DFT results

Compound, Space group, Case, Method, Result, measured
VAs, P63/mmc, -, r²SCAN+rVV10, density 6.47 g/cm3; energy above the lowest-energy combination of other phases -81 meV per atom; cohesive energy 4.67 eV per atom; density of states at the Fermi level 0.31 per eV per atom, VAs (Pnma): density 6.28 g/cm³
Ba₂PtAu, No. 38, -, r2SCAN meta-GGA, density 8.79 g/cm3; energy above the lowest-energy combination of other phases 14 meV per atom; cohesive energy 4.11 eV per atom; density of states at the Fermi level 0.54 per eV per atom, -
YCoOs, No. 74, -, r2SCAN meta-GGA, density 11.08 g/cm3; energy above the lowest-energy combination of other phases -23 meV per atom; cohesive energy 5.91 eV per atom; density of states at the Fermi level 0.46 per eV per atom, -
ScMn₄Al₈, No. 139, -, r2SCAN meta-GGA, density 4.10 g/cm3; energy above the lowest-energy combination of other phases 17 meV per atom; cohesive energy 3.86 eV per atom; density of states at the Fermi level 0.27 per eV per atom, -
Sb₂TeSe₂, No. 160, -, r²SCAN+D4, density 6.01 g/cm3; energy above the lowest-energy combination of other phases 10 meV per atom, -
Ra₈HfTi₇O₂₄, No. 107, -, r2SCAN meta-GGA, density 8.04 g/cm3; energy above the lowest-energy combination of other phases 9 meV per atom; cohesive energy 6.29 eV per atom, -
ZrNbSe₄, No. 10, -, r²SCAN+rVV10, density 5.86 g/cm3; energy above the lowest-energy combination of other phases 59 meV per atom; cohesive energy 5.16 eV per atom; density of states at the Fermi level 0.41 per eV per atom, -
Hg4MnTe4S, I-4, -, r²SCAN+rVV10, density 7.29 g/cm3; energy above the lowest-energy combination of other phases 114 meV per atom; cohesive energy 2.19 eV per atom, -
SrLaPt, No. 59, -, r²SCAN+rVV10, density 6.38 g/cm3; cohesive energy 4.89 eV per atom; density of states at the Fermi level 0.75 per eV per atom, -
Hg₈Cd₇MoTe₈S₈, No. 1, -, r²SCAN+rVV10, density 6.61 g/cm3; cohesive energy 2.36 eV per atom, -
Ti₂SnO₆, No. 136, -, r2SCAN meta-GGA, density 5.22 g/cm3; energy above the lowest-energy combination of other phases 39 meV per atom; cohesive energy 6.10 eV per atom, -
Zr₅CuBi₃, No. 193, -, r²SCAN+rVV10, density 9.77 g/cm3; energy above the lowest-energy combination of other phases -70 meV per atom; cohesive energy 5.14 eV per atom; density of states at the Fermi level 0.49 per eV per atom, -
Heusler Ru₂MnSn, -, -, r2SCAN meta-GGA, density 10.44 g/cm3; energy above the lowest-energy combination of other phases -96 meV per atom; cohesive energy 4.99 eV per atom; density of states at the Fermi level 0.61 per eV per atom, -
Sc₅C₂N₂, No. 166, NM calculation, r2SCAN meta-GGA, density 3.70 g/cm3; cohesive energy 6.17 eV per atom; density of states at the Fermi level 0.445 per eV per atom, -
Ca₃Ga₂O₆, No. 14, -, DFT (PBEsol), density 3.58 g/cm3; energy above the lowest-energy combination of other phases 62 meV per atom, -
RhAl₂, No. 225, -, r2SCAN meta-GGA, density 5.26 g/cm3; energy above the lowest-energy combination of other phases 161 meV per atom; cohesive energy 4.93 eV per atom; density of states at the Fermi level 0.47 per eV per atom, -
NaIrBi, No. 129, -, r2SCAN meta-GGA, density 10.28 g/cm3; energy above the lowest-energy combination of other phases 178 meV per atom; cohesive energy 3.57 eV per atom; density of states at the Fermi level 0.64 per eV per atom, -
BaMg₆Hg₂, No. 123, -, r2SCAN meta-GGA, density 4.88 g/cm3; energy above the lowest-energy combination of other phases 26 meV per atom; cohesive energy 1.70 eV per atom; density of states at the Fermi level 0.48 per eV per atom, -
HfZr₂₇Ti₂₆C₅₄, No. 2, -, r2SCAN meta-GGA, density 5.98 g/cm3; energy above the lowest-energy combination of other phases 64 meV per atom; cohesive energy 7.35 eV per atom; density of states at the Fermi level 0.13 per eV per atom, -
Rb2Pb2Ge2O7, P-3m1, -, r²SCAN+rVV10, density 5.94 g/cm3; energy above the lowest-energy combination of other phases -48 meV per atom; cohesive energy 4.56 eV per atom, -
TaPd2Cu, Pmmn, -, r2SCAN meta-GGA, density 13.05 g/cm3; energy above the lowest-energy combination of other phases 22 meV per atom; cohesive energy 5.33 eV per atom; density of states at the Fermi level 0.48 per eV per atom, -
PbFCl-type BaHCl, -, -, r2SCAN meta-GGA, density 4.12 g/cm3; energy above the lowest-energy combination of other phases -42 meV per atom; cohesive energy 3.74 eV per atom, density 4.15 g/cm³ (PbFCl type)
Cu₃GaS₄, No. 31, -, r2SCAN meta-GGA, density 4.49 g/cm3; energy above the lowest-energy combination of other phases 14 meV per atom; cohesive energy 3.79 eV per atom; density of states at the Fermi level 0.67 per eV per atom, -
Ca2Os3B5, C2, -, r2SCAN meta-GGA, density 8.38 g/cm3; energy above the lowest-energy combination of other phases -101 meV per atom; cohesive energy 6.39 eV per atom; density of states at the Fermi level 0.32 per eV per atom, -
Hg7Cd24AuTe32, P-43m, -, r²SCAN+rVV10, density 6.31 g/cm3; energy above the lowest-energy combination of other phases 18 meV per atom; cohesive energy 2.30 eV per atom; density of states at the Fermi level 0.21 per eV per atom, -
Y2N, P-3m1, no spin, r²SCAN+D4, density 5.03 g/cm3; density of states at the Fermi level 1.041 per eV per atom, -
Zr₆O, No. 17, -, r2SCAN meta-GGA, density 6.53 g/cm3; energy above the lowest-energy combination of other phases 20 meV per atom; cohesive energy 6.14 eV per atom; density of states at the Fermi level 0.64 per eV per atom, -
LuAg₂Cd, No. 225, -, r2SCAN meta-GGA, density 10.43 g/cm3; energy above the lowest-energy combination of other phases -3 meV per atom; cohesive energy 3.04 eV per atom; density of states at the Fermi level 0.52 per eV per atom, -
RbH₂I₃O₉, No. 1, -, r²SCAN+rVV10, density 4.70 g/cm3; energy above the lowest-energy combination of other phases -8 meV per atom; cohesive energy 3.09 eV per atom, -
Cd3BeTe4, P-43m, -, r²SCAN+rVV10, density 5.69 g/cm3; energy above the lowest-energy combination of other phases 29 meV per atom; cohesive energy 2.69 eV per atom, -
Li₅NiNb₆O₁₈, No. 1, -, r2SCAN meta-GGA, density 4.89 g/cm3; energy above the lowest-energy combination of other phases 40 meV per atom; cohesive energy 6.08 eV per atom; density of states at the Fermi level 0.18 per eV per atom, -
tetragonal W₅Si₃, -, -, r2SCAN meta-GGA, density 14.58 g/cm3; energy above the lowest-energy combination of other phases 20 meV per atom; cohesive energy 6.89 eV per atom; density of states at the Fermi level 0.46 per eV per atom, density 14.86 g/cm³ (tetragonal)